Si-terminated IrSi(011) slab (axes b < a < c) carrying adsorbed OSiO by r2SCAN+rVV10//rev-vdW-DF2 (remark: the same calculation in rev-vdW-DF2 missed its lab check) => E_f [H2O(g)/SiH4(g)/H2(g) reference] -3.08 eV
Cu diffusing along the (11-21)[1-100] STGB of hcp Ru by PBEsol (remark: the same calculation in r2SCAN missed its lab check) => energy of the segregated solute minus that at its most stable site in bulk Ru -0.56 eV
O vacancy in the near-interface region of crystalline monoclinic HfO2(001) on amorphous SiO2, 3.5 Å into the amorphous SiO2 from interface 2, at a site bonded to 2 Si by r2SCAN (remark: one site in one model; a metastable level in HSE06; includes a wider rearrangement of the stack; the same calculation in HSE06 missed its lab check) => Fermi level above the monoclinic HfO2 VBM at which charge states +2 and +1 have equal formation energy 2.00 eV
an As dangling bond (backed by one Al, one Ga and one In) near the interface of Al2O3 on As-terminated In0.5Ga0.5As(001), 1.1 Å into the In0.5Ga0.5As from interface 1, the upper As-terminated (001) face of In0.5Ga0.5As against Al2O3, total charge 0, reaction: As• + H2 → As-H + H by RPBE (remark: one path at one site in one model; the released atom ends up bonded, not free; not checked against measurements) => forward barrier height 0.70 eV, reverse activation energy 0.87 eV, reaction energy -0.17 eV
free-standing (0001) film of 4 cation layers cut from hexagonal (P-3m1) La2O3, indexed on a 3.9 × 3.9 × 6.1 Å cell, 2×2 cell, with 3 H2O taken up on each face per 53 Å² cell by r2SCAN+rVV10 (remark: not checked against measurements; the film left that phase as it relaxed, and what it became depends on the search; the phase may yet survive in DFT) => average bond length in cation layer 1 from the surface (averaged over both surfaces) 2.500 Å, average bond length in cation layer 2 from the surface (averaged over both surfaces) 2.442 Å
clean Si(100)-p(2×2) with buckled dimers, C atom (in C3H9OSi; bonded to 3 H and Si; one of 3 alike) of reacted SiMe3(OMe) (split into C3H9OSi (on Si) and CH3 (on Si)), coverage 0.85 per nm² by HSE06 ΔSCF on r2SCAN+rVV10 geometries (remark: its lab check passed, but had no case like this; other products may be lower) => C 1s binding energy (referenced to the vacuum level of the adsorbate-free surface, calibrated to one measured line) 289.16 eV
Cu2O(100) with 5.6 bridging OH per nm² (a model of copper's native oxide), tetrakis(dimethylamido)hafnium adsorbed on a full inhibitor layer of aniline (bound by aniline + OH* → C6H6N* + H2O; 4.2 per nm²), 1.43 nm² cell by r2SCAN+rVV10 (remark: not checked against measurements) => ΔE_ads for the molecularly adsorbed state (negative = stable) -0.75 eV
[Zn(HO2)(H2O)5]⁺(aq), octahedral, singlet, ligand bound by 1 O, protonated at O; ligand, in any protonation state: peroxide by B3LYP-D4/C-PCM with 12 explicit outer waters => average Zn–O bond distance to the ligand 2.069 Å, ⟨r(Zn–OH2)⟩ 2.158 Å, number of solute–H···OH₂ hydrogen bonds to the outer waters 10, number of hydrogen bonds donated to the solute by outer-shell water molecules 5
beta-trisilicon tetranitride, carbon atom occupying a silicon lattice site (CSi), charge +1, spin 1/2, about Cs symmetry, nucleus: Si with 4 N at 1.73 to 1.75 Å, 3.34 Å from the atom with the most spin, mean of 2 alike by PBEsol on HSE06 geometries => net spin within the atom's Voronoi cell 0.001 electrons
Au2Nb in P6/mmm, #191, r2SCAN structure by r2SCAN + spin-orbit coupling (remark: the lattice has imaginary phonons at 295 K in one or more functionals) => specific Sharvin conductance, (0001) plane 0.613 ×10¹⁵ S/m², specific Sharvin conductance, (10-10) plane 0.247 ×10¹⁵ S/m², specific Sharvin conductance, (11-20) plane 0.255 ×10¹⁵ S/m², specific Sharvin conductance, (10-11) plane 0.555 ×10¹⁵ S/m²
an adlayer of CH on Al-terminated θ-CuAl2(001), 1.46 nm² cell by rev-vdW-DF2 (remark: not checked against measurements; the surface itself rearranges) => integral formation energy per adsorbate at 2.7 nm⁻², CH4(g)/H2(g) references 0.64 eV, integral formation energy per adsorbate at 5.5 nm⁻², CH4(g)/H2(g) references 0.61 eV, integral formation energy per adsorbate at 6.2 nm⁻², CH4(g)/H2(g) references 0.73 eV, integral formation energy per adsorbate at 6.8 nm⁻², CH4(g)/H2(g) references 0.80 eV, integral formation energy per adsorbate at 8.2 nm⁻², CH4(g)/H2(g) references 0.93 eV, integral formation energy per adsorbate at 8.9 nm⁻², CH4(g)/H2(g) references 1.00 eV
bare Mo(110) versus 4H-SiC(0001), with one OH on each top Si atom, initial uptake of MoCl5 with no inhibitor, precursor at 10 Pa by transition-state theory on optB88-vdW//r2SCAN+rVV10 (no better than guessing on published processes) (remark: r2SCAN+rVV10 missed its lab check on sticking probabilities; first steps on ideal surfaces, not a film's selectivity; this approach missed its lab check on selectivity; uptake on Mo(110) may be too high; uptake on hydroxylated SiC may be too high) => log10 of the uptake rate on Mo(110) over that on hydroxylated SiC at 250 °C 7.3, log10 of the uptake rate on Mo(110) over that on hydroxylated SiC at 400 °C 7.1, log10 of the uptake rate on Mo(110) over that on hydroxylated SiC at 550 °C 6.9
α-aluminium oxide, cobalt atom occupying an aluminum lattice site (CoAl), neutral, 1e20 defects/cm³ by r2SCAN + T-matrix and Boltzmann transport (remark: this method missed its lab check) => average rate of phonon scattering by defects at 2 THz from bond-stiffness changes alone 0.051 ns⁻¹, average rate of phonon scattering by defects at 3 THz from bond-stiffness changes alone 0.28 ns⁻¹, average rate of phonon scattering by defects at 4 THz from bond-stiffness changes alone 0.89 ns⁻¹, average rate of phonon scattering by defects at 6 THz from bond-stiffness changes alone 4.8 ns⁻¹, average rate of phonon scattering by defects at 8 THz from bond-stiffness changes alone 15 ns⁻¹, average rate of phonon scattering by defects at 12 THz from bond-stiffness changes alone 34 ns⁻¹
amorphous MoO3 with 4.1 OH per nm² (a model of molybdenum's native oxide) versus amorphous SiO2 with 4.1 OH per nm², initial uptake of HfCl4 after the inhibitor butylphosphonic acid (100 Pa; a full layer wherever it stays), precursor at 10 Pa by transition-state theory on HSE06-D3(BJ)//r2SCAN+rVV10 (no better than guessing on published processes) (remark: r2SCAN+rVV10 missed its lab check on sticking probabilities; first steps on ideal surfaces, not a film's selectivity; one patch of a glass that a learned potential made; the slab has a lower form; this approach missed its lab check on selectivity; uptake on SiO2 may be too high; uptake on oxidised Mo is rough) => log₁₀ of the uptake-rate ratio of oxidized Mo to SiO2 at 150 °C 0.0, log₁₀ of the uptake-rate ratio of oxidized Mo to SiO2 at 250 °C 0.0, log₁₀ of the uptake-rate ratio of oxidized Mo to SiO2 at 350 °C 0.0
amorphous phase of In-Ga-Zn-O with 2:1:2 cation stoichiometry, Zn atom (bonded to 4 O; 3.59 Å from the defect) at interstitial H (charge -1; as H on metal; nearest metals Zn at 1.7 Å, In at 1.8 Å, In at 2.4 Å, In at 3.1 Å and Zn at 3.6 Å) by r2SCAN (remark: such values missed their lab check; a learned potential made the glass; usually not the lowest form at this charge) => ⁶⁷Zn NMR quadrupolar coupling parameter C_Q -23.6 MHz, quadrupole asymmetry parameter η 0.55
the gas-phase dissociative ionization e⁻ + MoOBr → MoO + Br⁺ + 2 e⁻ by ωB97M-V//ωB97X-D3(BJ) (remark: not checked against measurements) => thermodynamic threshold energy at 0 K 15.74 eV